Simulation summary

PBE0-D3(BJ)//ωB97X-D3(BJ) predicts that the gas-phase ion-pair formation e⁻ + NMe2 → NMe⁺ (rearranged) + CH3⁻ + e⁻ (parent molecule: dimethylaminyl radical) (remark: not checked against measurements) has a thermochemical threshold Eth(0 K) of 10.78 eV.
B2GP-PLYP-D3(BJ)//ωB97X-D3(BJ) gives the formation of the RuHCl₂⁺/Cl⁻ ion pair in electron collisions with free RuHCl₃ molecules (remark: not checked against measurements; a ground state's spin is unsure) a thermochemical threshold Eth(0 K) of 8.65 eV.